Computed values

GW (G0W0@r2SCAN) gives Ir substituting for As in Cu3AsS4 (Pmn21) (1 in 4) a calculated widest gap near the Fermi level of 0.541 eV and a calculated gap between filled and empty levels of 0.541 eV. Measurements on undoped Cu3AsS4 (enargite, Pmn21) find a band gap of 1.3 eV.

DD-RSH-CAM predicts that Pt substituting for Zr (Pt(Zr)) in ZrSe3 (P21/m) (25% Pt-doped) has a calculated widest gap near the Fermi level of 0.478 eV and a calculated gap between filled and empty levels of 0.478 eV. Measurements on undoped ZrSe3 (ZrSe3 type, P21/m) find an optical gap of 1.25 eV.

LDA predicts that Ge3Si4 (R-3m) has a calculated widest gap near the Fermi level of 0.327 eV and a calculated gap between filled and empty levels of 0.327 eV.

HSE06 gives Sr5Cu2O8 (I4/mmm) a calculated widest gap near the Fermi level of 2.082 eV and a calculated gap between filled and empty levels of 2.082 eV.

r2SCAN+D3(BJ) predicts that Si substituting for Ge (Si(Ge)) in pyroxene CaZnGe2O6 (1 out of 8) has a calculated widest gap near the Fermi level of 3.457 eV and a calculated gap between filled and empty levels of 3.457 eV.

r2SCAN predicts that N substituting for O (N(O)) in La2OS2 (Ibam) (1 out of 6) has a calculated widest gap near the Fermi level of 0.685 eV and a calculated gap between filled and empty levels of 0.341 eV.

HLE16 gives S substituting for Se in chalcopyrite CuAlSe2 (I-42d) (1 in 16) a calculated widest gap near the Fermi level of 2.220 eV and a calculated gap between filled and empty levels of 2.220 eV. As measured, undoped CuAlSe2 (I-42d) has a band gap of 2.72 eV (298 K, direct).

HSE06 gives Li substituting for Zn (4-fold site) in Zn2VO4 (Imma) (1 in 8) (remark: doubtful) a calculated widest gap near the Fermi level of 1.169 eV.

r2SCAN0 gives Nb substituting for Ti (Nb(Ti)) in BaTiS4 (C2/c) (1 out of 8) a calculated widest gap near the Fermi level of 2.306 eV, a calculated gap between filled and empty levels of 2.306 eV, a net spin moment of the cell of 1 μB and a largest spin moment on one atom of 0.601 μB.

r2SCAN+D3(BJ) predicts that S substituting for As (S(As)) in rhombohedral As2Te3 (1 out of 14) has a calculated widest gap near the Fermi level of 0.458 eV and a calculated gap between filled and empty levels of 0.000 eV. Measurements on undoped As2Te3 (monoclinic, C2/m) find a band gap of 1.0 eV (0 K).

B1WC gives a neutral S vacancy defect (v(S)) (site 6 of 7) in Be3CdZn3S7 (R3m) (42 atoms/cell) a calculated widest gap near the Fermi level of 3.034 eV and a calculated gap between filled and empty levels of 3.034 eV.

HSE06 predicts that neutral Ge on the Si site (Ge(Si)) in SnSiGe2 (P-4m2) (32 atoms/cell) has a calculated widest gap near the Fermi level of 0.553 eV and a calculated gap between filled and empty levels of 0.553 eV.